Computed values

1. NbVN2 [P-6]: r²SCAN volume 9.7 Å³ per atom
2. HfSSe, nanosheet, ε = +1.6% along the shortest lattice translation, zero transverse strain: SevenNet-0 (machine-learned potential) lowest optical phonon at the zone centre (negative if imaginary) 51.31 cm⁻¹
3. Ge2Sn3SiN8 [Pm], +1.5% biaxial strain in the (100) plane, other dimensions held: GGA-PBE (remark: doubtful) hole mass (harmonic mean over directions) 2.262 m_e
4. ThCr2Si2-type BaRu₂As₂: LDA density of states within about 0.2 eV of the Fermi level 0.334 states/eV per atom